Computed values

## WMoO6 [P21/m]
rev-vdW-DF2 results
electron effective mass m*: 0.51 m₀

## Ga2InYO6 [P-3m1, #164]
GGA-PBEsol results
electron effective mass m*: 0.29 m₀

## SnSi2O6 [C222, #21]
r²SCAN results
electron effective mass m*: 0.62 m₀

## Li2TaNbO6 [R3], -0.8% biaxial strain in the (0001) plane
mBJ results
remark: doubtful
electron effective mass m*: 2.08 m₀

## orthorhombic MgSiN2 [Pna21], +2% biaxial strain in the (010) plane
LDA results
electron effective mass m*: 0.37 m₀

## AlSc3O6 [R-3, #148]
r²SCAN results
electron effective mass m*: 2.50 m₀

## InGaCu2O4 [P-3m1, #164]
LDA results
electron effective mass m*: 0.45 m₀

## Si2CO6 [C222, #21]
GGA-PBE results
electron effective mass m*: 0.54 m₀